Computed values

Task: estimate the HSE12 result for the (11-20) surface of InAl2P2Sb in P3m1 (8.1 Å film) (remark: doubtful: this k-mesh is coarse for a metal).
Answer: EA 3.82 eV

Task: estimate the r2SCAN result for the (10-10) surface of CsK2At3 in P-3m1 (18.1 Å film).
Answer: EA 1.86 eV